First-principles data

LuCrFeSi₂ [P4/nmm]; r2SCAN; net magnetization: 0.00 μ_B/atom
Sc2Te4O11 [C2/c]; r2SCAN; net magnetization: 0.00 μ_B/atom
NbBe4Si [P-6m2]; r2SCAN; net magnetization: 0.00 μ_B/atom
AuCrO₂ [R3̄m]; PBEsol; net magnetization: 0.00 μ_B/atom
copper(II) fluoride [Pbca]; r2SCAN; net magnetization: 0.00 μ_B/atom
Na₂LiBe₃As₃ [P3m1]; r2SCAN+rVV10; net magnetization: 0.00 μ_B/atom
TlInO₂F₂ [Fdd2]; r2SCAN; net magnetization: 0.00 μ_B/atom
Tl3Cu2Br5 [R32]; r2SCAN+rVV10; net magnetization: 0.00 μ_B/atom